{"formula": "calcium monoselenide", "sg": "Fm-3m, No. 225", "case": "on the lattice of PbSe", "xc": "rev-vdW-DF2", "reciprocal of the direction-averaged inverse hole effective mass [m_e]": 0.416}
{"formula": "GaAl2PAs2", "sg": "I-4m2", "case": "+3% biaxial strain in the (001) plane", "xc": "PBE+D3(BJ)", "lowest zone-center optical phonon frequency (negative if imaginary) [cm⁻¹]": 81.77}